Computed values

Calculations on the gas-phase silylation reaction NbBr5 + Si2Cl6 → Nb(SiCl3)Br4 + SiBrCl3 with ωB97X-D3(BJ) yield a Si–Br internuclear separation for the new bond in the second-listed product of 2.18 Å, a Mayer bond order between the newly bonded Si and Br atoms in the second product of 1.25 and a Hirshfeld charge of the silicon atom in the second product of 0.32 e.